According to r2SCAN, orthorhombic Cu$_{3}$NbTe$_{2}$S$_{2}$ (space group Cmm2) (fixed Cu$_{3}$NbSe$_{2}$S$_{2}$ cell) has a hole mass (harmonic mean over directions) of 0.410 m_e. According to rSCAN, orthorhombic ordered AlP$_{0.75}$As$_{0.25}$ (space group Amm2) (under uniaxial strain of +2.4% in the [010] direction) has a hole mass (harmonic mean over directions) of 0.359 m_e, an energy relative to the unstrained cell of 4.801 meV/atom and a uniaxial stress, positive in tension of 3.022 GPa. According to PBEsol, trigonal LiSrLaSn$_{3}$O$_{9}$ (space group P3m1) has a hole mass (harmonic mean over directions) of 1.448 m_e. According to PBEsol, HgMg3S4 (space group Pm) (at 4.5 GPa) has a hole mass (harmonic mean over directions) of 0.567 m_e. According to PBEsol, calcite calcium carbonate ((0001) plane strained biaxially by +1.6%) has a hole mass (harmonic mean over directions) of 2.541 m_e, an energy relative to the unstrained cell of 2.451 meV/atom and a mean in-plane stress, positive in tension of 2.166 GPa. According to r²SCAN+D3(BJ), orthorhombic GaBN$_{2}$ (space group Pmm2) (fixed AlBN$_{2}$ cell) (remark: doubtful) has a hole mass (harmonic mean over directions) of 0.732 m_e. According to vdW-DF-C09, tetragonal PbSrTiSnO$_{6}$ (space group P4/mmm) (remark: doubtful) has a hole mass (harmonic mean over directions) of 1.264 m_e. According to PBEsol, rhombohedral ordered LiTa$_{0.5}$Nb$_{0.5}$O$_{3}$ (space group R$\bar{3}$) ((0001) plane strained biaxially by +0.8%) has a hole mass (harmonic mean over directions) of 1.712 m_e, an energy relative to the unstrained cell of 0.799 meV/atom and a mean in-plane stress, positive in tension of 1.929 GPa.